[PBE+D3(BJ)] HfSe2SnTe2 in Pm, #6, neutral Se vacancy (next to 1 Hf and 2 Sn), supercell of 24 atoms: density of states within about 0.4 eV of the Fermi energy = 0.311 states/eV per atom
[PBEsol] C8Nb5W3 in I4/mmm, #139: density of states within about 0.4 eV of the Fermi energy = 0.402 states/eV per atom